Computed values

* tetragonal PbCdGeS4 in #82, (001) in-plane biaxial strain of +2.4%: HSE06@PBE computed direct band gap 3.047 eV